{"compound": "monoclinic Rb₂KInBr₄", "space_group": "#10", "method": "GGA-PBEsol", "average volume per atom [A^3/atom]": 37.4}
{"compound": "Sc3Zr2TiCo6", "space_group": "Cmmm", "system": "-1.2% biaxial strain in the (001) plane", "method": "PET-OMat-S (machine-learned potential)", "average volume per atom [A^3/atom]": 15.1}